Simulation summary

compound, symmetry, theory, result
SmScO3, Pnma, DFT-r2SCAN, ⟨q_Bader⟩(Sm) 2.17 e; ⟨q_Bader⟩(Sc) 2.07 e; ⟨q_Bader⟩(O) -1.42 e
YRu6As4, P-6m2, DFT-r2SCAN, shear elastic modulus 102 GPa; elastic modulus 264 GPa; Poisson's ratio (μ) 0.30; mass density 9.81 g/cc; bulk modulus under hydrostatic loading 217 GPa; universal anisotropy factor AU 0.06
Pt₄LaCa₃, "P4/mmm, tetragonal", DFT-r2SCAN, ratio of absorption cross-section to particle volume for a small sphere suspended in water at wavelengths of 400 to 700 nm 24 μm²/μm³; ratio of absorption cross-section to particle volume for a small sphere suspended in water at wavelengths of 700 to 1350 nm 4.9 μm²/μm³
Cr3NiRh4, I4/mmm, DFT-r2SCAN, formation energy -0.11 eV per atom
Ru₅Zr₂Si₂Sb, "P4/mbm, tetragonal", DFT-r2SCAN, formation energy -0.70 eV per atom
CaPtZn, Pnma, DFT-r2SCAN, ρλ figure of merit along the worst transport axis 19.7 ×10⁻¹⁶ Ω m²
LaCu2Sn, P63/mmc, DFT-r2SCAN, ratio of absorption cross-section to particle volume for a small sphere suspended in water at wavelengths of 400 to 700 nm 15 μm²/μm³; ratio of absorption cross-section to particle volume for a small sphere suspended in water at wavelengths of 700 to 1350 nm 7.5 μm²/μm³
LiMnCrTi₃P₆O₂₄, "R3, rhombohedral", r2SCAN+U, nearest-neighbour bond length d(P–O) 1.50 Å; nearest-neighbour bond length d(Ti–O) 1.88 Å; nearest-neighbour bond length d(Cr–O) 1.92 Å; nearest-neighbour bond length d(Mn–O) 2.20 Å; nearest-neighbour bond length d(Li–O) 2.22 Å
La2MnScS6, P21/c, DFT-r2SCAN, pressure derivative of the band gap -21.8 meV/GPa; calculated volume deformation potential of the band gap aV 1.63 eV; logarithmic volume derivative of the magnetic moment 0.37; bulk modulus under hydrostatic loading 74.9 GPa
Zr₂Sc₆N, "C2/c, monoclinic", DFT-r2SCAN, nearest-neighbour bond length d(Sc–N) 2.22 Å; shortest Sc–Sc bond length 3.05 Å; shortest Zr–Zr bond length 3.07 Å
Fe2Al3Si3, P21/c, DFT-r2SCAN, compression modulus 156 GPa
NiFeZr₆, "Amm2, orthorhombic", DFT-r2SCAN, volume 20.1 Å3/atom
BaSn2Sb2, I4/mmm, r2SCAN+rVV10, formation energy -0.45 eV per atom
Ti₂Li₃Na₅S₈, "C2/c, monoclinic", DFT-r2SCAN, main component Vzz of the EFG tensor at Ti -1.04 ×10²¹ V/m²; Ti quadrupolar asymmetry parameter ηQ 0.68; absolute value of eQV_zz/h at the titanium nucleus 6.21 MHz; highest-frequency Ti NQR line 1.27 MHz
Li4Mn5O10, P-1, r2SCAN+U, magnetic moment per atom 0.00 μ_B/atom
AlPd₆, "R3̄m, rhombohedral", DFT-r2SCAN, absorptive part ε2 of the interband dielectric function averaged from 800 to 2500 nm 44
Fe₂ZrBC, "Cmcm, orthorhombic", DFT-r2SCAN, Zr 4d projected DOS at the Fermi level (states/eV per Zr atom) 0.44; Fe 3d projected DOS at the Fermi level (states/eV per Fe atom) 0.50; B 2p projected DOS at the Fermi level (states/eV per B atom) 0.15; C 2p projected DOS at the Fermi level (states/eV per C atom) 0.12
C₁₀H₁₅NO, "P2₁, monoclinic", r2SCAN+rVV10 shifted to the HSE06 gap, refractive index at 589 nm for light polarized at 9° to a 1.62; refractive index at 589 nm for light polarized along b 1.62; refractive index at 589 nm for light polarized nearly perpendicular to the ab plane 1.75
InHgSeBr, "P3m1, trigonal", r2SCAN+rVV10, volume 30.0 Å3/atom
AgPt₃Ba₂Sb₄, "P4̄m2, tetragonal", r2SCAN+rVV10, ε2^inter(0.5 eV) 42; ε2^inter(0.75 eV) 31; ε2^inter(1 eV) 25; ε2^inter(1.25 eV) 21; ε2^inter(1.5 eV) 15; ε2^inter(2 eV) 8.7
MgHfRuRh, F-43m, DFT-r2SCAN, compression modulus 171 GPa
PdPtAuBi, F-43m, DFT-r2SCAN, ratio of absorption cross-section to particle volume for a small sphere suspended in water at wavelengths of 400 to 700 nm 14 μm²/μm³; ratio of absorption cross-section to particle volume for a small sphere suspended in water at wavelengths of 700 to 1350 nm 6.3 μm²/μm³
Ga₂AuBaGe, "I4mm, tetragonal", DFT-r2SCAN, CIE 1976 lightness 80; a* 1; CIE b* 3; colour coordinate C* (CIELAB) 3
Mg2Pd8Al, C2/m, DFT-r2SCAN, ε2^inter(0.5 eV) 64; ε2^inter(0.75 eV) 47; ε2^inter(1 eV) 40; ε2^inter(1.25 eV) 30; ε2^inter(1.5 eV) 25; ε2^inter(2 eV) 18
TiNa₂Se₃, "P2₁/m, monoclinic", DFT-r2SCAN, hole effective mass along the b axis 0.49 m₀; effective hole mass 9° away from the [101] direction 1.3 m₀; effective hole mass 8° away from the [101̄] direction 1.6 m₀
Hf₃Te₄, "P6₃/m, hexagonal", DFT-HSE06, calculated electronic band gap 0.00 eV
FeV2Se5, Cmcm, r2SCAN+rVV10, Fe 3d projected DOS at the Fermi level (states/eV per Fe atom) 0.47; V 3d projected DOS at the Fermi level (states/eV per V atom) 0.71; Se 4p projected DOS at the Fermi level (states/eV per Se atom) 0.23
Ga₄Zn₄Mg, "I4/mmm, tetragonal", DFT-r2SCAN, reflectance (λ = 450 nm) 87 %; reflectance (λ = 550 nm) 84 %; reflectance (λ = 633 nm) 82 %; reflectance (λ = 650 nm) 82 %
CuBaTeO₆, "P312, trigonal", DFT-r2SCAN, volume 14.7 Å3/atom
AuYSi, "P6₃/mmc, hexagonal", DFT-r2SCAN, ε2^inter(3 eV) 8.1; ε2^inter(5 eV) 11
C₁₁H₁₆NO₅P, "P2₁, monoclinic", r2SCAN+rVV10, volume 9.2 Å3/atom
C₁₆H₁₃ClO₂, "P2₁, monoclinic", r2SCAN+rVV10, energy above the convex hull 221 meV per atom; atomization energy per atom 5.14 eV per atom; mass density 1.47 g/cc